Simulation summary

Compound	Symmetry	Case	Functional	Volume [Å³ per atom]
TiSiO4	R-3m	at 8 GPa	rigid-ion Morse (force field)	18.7
tetragonal PdNiGe	P4/nmm	-	PBE	13.9